| compound | space group | method | electron effective mass m* [m_e] |
|---|---|---|---|
| Ag2Cs3Br2Cl3 | I4/mmm, #139 | r2SCAN+rVV10 | 0.36 |
| ZnMn2(PO4)2·H2O | P2_1/c, #14 | r2SCAN+U | 0.49 |
| AgTlRbF6 | C2, #5 | DFT-r2SCAN | 40.00 |
| NpAc2Cs3Te6 | C2/m, #12 | r2SCAN+rVV10 | 0.54 |
| vacancy-ordered double perovskite PdRb2Br6 | - | r2SCAN+rVV10 | 0.46 |
| C12H15N3O | P-1, #2 | r2SCAN+rVV10 | 7.50 |
| Ca2TiVO6 | P21/c | r2SCAN+U | 0.98 |
| MgMn5TiP6O24 | P1, #1 | r2SCAN+U | 13.00 |
| EuHF10B2 | P2_1/m, #11 | DFT-r2SCAN | 34.00 |
| Ca4SbTe2I | I4/mmm | r2SCAN+rVV10 | 0.36 |
| IrBa2O4 | P4/mmm, #123 | DFT-r2SCAN | 11.00 |
| Er3Si3O10F | P2_1/c, #14 | DFT-r2SCAN | 0.49 |
| HgCuTl2Cl6 | C2/m, #12 | r2SCAN+rVV10 | 4.40 |
| WTiO4 | P2/m, #10 | r2SCAN+U | 2.80 |
| Mo2VS4 | C2/m, #12 | DFT-HSE06 | 0.94 |
| Tc2AcO8Br | C2/m, #12 | DFT-r2SCAN | 1.90 |
| LaK2RbF6 | R3, #146 | DFT-r2SCAN | 0.63 |
| MgBiF5 | P2_1/c, #14 | DFT-r2SCAN | 0.93 |
| TlNbO8P2 | P2_1/c, #14 | DFT-r2SCAN | 5.30 |
| CrRbP2Se7 | C2, #5 | r2SCAN+rVV10 | 1.40 |
| C16H10BrFO | P-1 | r2SCAN+rVV10 | 18.00 |
| Na2In2SiS6 | Cc | DFT-r2SCAN | 0.42 |
| SrPb2Br6·5H2O | C2/c | DFT-r2SCAN | 1.60 |
| InNiIO6 | P4_2nm, #102 | DFT-r2SCAN | 0.32 |
| Na2PSe2S | C2/m, #12 | r2SCAN+rVV10 | 0.62 |
| Ag3Br2Cl4 | C2/m, #12 | r2SCAN+rVV10 | 2.00 |
| Rb2CsGe2Br7 | C2/m, #12 | r2SCAN+rVV10 | 0.27 |
| Mo2LaO7F | P2/c, #13 | DFT-r2SCAN | 3.60 |
| NbFrS4 | C2/c, #15 | r2SCAN+rVV10 | 1.10 |
| GaCoMgO4 | P4_122, #91 | r2SCAN+U | 1.60 |
| Rb3CrO6H6 | R-3c, #167 | r2SCAN+U | 0.55 |
| TeS7Br2 | Pnma, #62 | r2SCAN+rVV10 | 2.10 |